DFT results

* 4H-silicon carbide, complex of a Sc-for-Si substitution and a Mg-for-Si substitution, 4H, charge state +1, S = 2, Si(h) and Si(k) sites, approx. Cs symmetry: hybrid DFT (HSE06) (remark: such values missed their lab check; the ground state is unsure; not corrected for spin contamination; values under 150 MHz may be the supercell's) electron spin dipole-dipole part of the fine-structure parameter D -402 MHz, unsigned ZFS E value (electron spin dipolar term only) 73 MHz